DFT results

Q: What does DFT-r2SCAN give for orthorhombic CaMg<sub>5</sub>Ag<sub>6</sub> in Immm, orthorhombic?
A: The distance between the nearest magnesium and silver atoms is 2.83 Å and the distance between the nearest calcium and silver atoms is 3.02 Å.

Task: estimate the DFT-r2SCAN result for HfNbMo in I4mm.
Answer: σ<sub>abs</sub>/V for a small spherical nanoparticle in water at λ = 400–700 nm 10 μm²/μm³ and σ<sub>abs</sub>/V for a small spherical nanoparticle in water at λ = 700–1350 nm 5.6 μm²/μm³

Task: estimate the DFT-r2SCAN result for orthorhombic CrPd<sub>2</sub> in Immm, orthorhombic.
Answer: distance between the nearest chromium and palladium atoms 2.72 Å

Q: What does DFT-r2SCAN give for tetragonal Pt<sub>8</sub>In<sub>2</sub>P in P4/mmm, tetragonal?
A: The interband part of Im ε(ω) at a photon energy of 0.5 eV is 31, the interband part of Im ε(ω) at a photon energy of 0.75 eV is 39, the interband part of Im ε(ω) at a photon energy of 1 eV is 36, the interband part of Im ε(ω) at a photon energy of 1.25 eV is 32, the interband part of Im ε(ω) at a photon energy of 1.5 eV is 47 and the interband part of Im ε(ω) at a photon energy of 2 eV is 32.

Q: What does r²SCAN+rVV10 give for tetragonal Rb<sub>2</sub>TlCaCl<sub>5</sub> in P4/mmm, tetragonal?
A: The average volume per atom is 34.0 Å³ per atom.

Task: estimate the DFT-r2SCAN result for monoclinic Zr<sub>3</sub>Au<sub>4</sub>Zn<sub>2</sub> in C2/m, monoclinic.
Answer: shear modulus G 51.7 GPa, Young's modulus E 138 GPa, Poisson's ratio 0.33, D<sub>calc</sub> 12.4 g/cm3, K 135 GPa and A<sub>U</sub> 0.98

Task: estimate the DFT-r2SCAN result for cubic Ta<sub>3</sub>RuAl<sub>2</sub>C in Fd-3m, cubic.
Answer: DOS at the Fermi level (SOC included) 0.31 per eV per atom and atomization energy per atom with SOC 6.92 eV atom⁻¹

Task: estimate the DFT-r2SCAN result for rhombohedral PrAlH<sub>6</sub> in R-3m, rhombohedral.
Answer: V<sub>zz</sub>(Al) -1.78 ×10²¹ V/m², aluminum electric field gradient (EFG) asymmetry parameter 0.00, magnitude of the Al quadrupole coupling constant 6.30 MHz, max. NQR freq. (Al) 1.89 MHz, V<sub>zz</sub>(H) 0.70 ×10²¹ V/m² and hydrogen electric field gradient (EFG) asymmetry parameter 0.67

Task: estimate the r²SCAN+U result for monoclinic MgCrSi<sub>2</sub>O<sub>6</sub> in P2<sub>1</sub>/c, monoclinic.
Answer: computed direct band gap 2.01 eV

Task: estimate the DFT-r2SCAN result for rhombohedral Y<sub>6</sub>Al<sub>7</sub> in R-3m, rhombohedral.
Answer: ρλ product along the least favorable axis 31.6 ×10⁻¹⁶ Ω m² and degree of spin polarization of the current -16 %

Q: What does r²SCAN+rVV10 give for triclinic C<sub>18</sub>H<sub>13</sub>Cl<sub>2</sub>NO<sub>3</sub> in P-1, triclinic?
A: The avg. Bader vol. (C) is 9.7 Å^3, the avg. Bader vol. (H) is 6.5 Å^3, the avg. Bader vol. (O) is 15.0 Å^3, the avg. Bader vol. (N) is 15.3 Å^3 and the avg. Bader vol. (Cl) is 29.7 Å^3.

Q: What does DFT-r2SCAN give for orthorhombic Nd<sub>3</sub>Mn<sub>4</sub>Sn<sub>4</sub> in Immm, orthorhombic?
A: The E<sub>form</sub> is -0.54 eV atom⁻¹.

Q: What does DFT-r2SCAN give for orthorhombic Ti<sub>2</sub>Rh<sub>5</sub>Sn in Pbam, orthorhombic?
A: The density of electronic states at ε<sub>F</sub> is 0.38 per eV per atom.

Task: estimate the DFT-r2SCAN result for monoclinic Sc<sub>6</sub>Zr<sub>2</sub>N in C2/c, monoclinic.
Answer: volume magnetization μ<sub>0M</sub> 0.18 T and electron spin polarisation at ε<sub>F</sub> -6 %

Task: estimate the r²SCAN+rVV10 result for triclinic C<sub>15</sub>H<sub>11</sub>Cl<sub>2</sub>NOS in P-1, triclinic.
Answer: average electron effective mass 4.20 m_0

Q: What does r²SCAN+rVV10 give for orthorhombic KHo<sub>2</sub>CuSe<sub>4</sub> in Cmcm, orthorhombic?
A: The E<sub>form</sub> is -1.77 eV atom⁻¹.